Computed values

Compound & Case & Theory & Remark & Molecular E_ads, negative for exothermic adsorption [eV] \\
\hline
bare Mo(110) surface & trimethylindium adsorbed on a full inhibitor layer of aniline (bound by aniline → C6H6N* + ½ H2; 2.6 per nm²), 1.54 nm² surface unit cell & rev-vdW-DF2//r²SCAN+rVV10 & not checked against measurements; its electronic state is in doubt & -0.66 \\
amorphous Al2O3 with 7.2×10¹⁴ OH/cm² & Mo(CO)6 adsorbed on a full inhibitor layer of hexanethiol (bound by HexSH + OH* → C6H13S* + H2O; 4.5 per nm²), 1.11 nm² surface unit cell & HSE06-D3(BJ)//r²SCAN+rVV10 & not checked against measurements; one patch of a glass that a learned potential made; the slab has a lower form & -0.49 \\
amorphous SiO2 with 4.1×10¹⁴ OH/cm² & hexamethyldisilazane adsorbed, 1.45 nm² surface unit cell & r²SCAN+rVV10 & not checked against measurements; one patch of a glass that a learned potential made; the reference surface relaxed to a lower form; the slab has a lower form & -1.11 \\
amorphous HfO2 with 6.7 OH per nm² & H2 adsorbed on a full inhibitor layer of 3-hexyne (bound by hexyne + H* → C6H11*; 2.5 per nm²), 1.19 nm² cell & rev-vdW-DF2//r²SCAN+rVV10 & r2SCAN+rVV10 missed its lab check on layers' densities and losses; one patch of a glass that a learned potential made & -0.08 \\
bare W(110) & (cyclopentadienyl)tris(dimethylamido)hafnium adsorbed on a full inhibitor layer of butanal (bound by butanal → C4H7O* + ½ H2; 4.0 per nm²), less one molecule per cell,, 1.48 nm² cell & rev-vdW-DF2//r²SCAN+rVV10 & not checked against measurements & -0.82 \\
bare Cu(111) surface & tetrakis(dimethylamido)zirconium adsorbed on a full inhibitor layer of acetylacetone (enol) (bound by Hacac → C5H7O2* + ½ H2; 2.7 per nm²), 1.48 nm² surface unit cell & optB88-vdW//r²SCAN+rVV10 & not checked against measurements & -0.90 \\
hydroxylated monoclinic ZrO2(-111), with 4.5 bridging OH per nm² & H2 adsorbed on a full inhibitor layer of butylphosphonic acid (bound by BuPO3H2 + OH* → PC4H10O3* + H2O; 4.5 per nm²), 1.33 nm² cell & r²SCAN+rVV10 & this method missed its lab check on layers' densities and losses; the reference surface relaxed to a lower form & -0.06 \\
amorphous Ta2O5 with 4.7 OH per nm² & HfI4 adsorbed, 1.27 nm² cell & rev-vdW-DF2//r²SCAN+rVV10 & not checked against measurements; includes a surface proton's move; one patch of a glass that a learned potential made; the slab has a lower form & -2.26 \\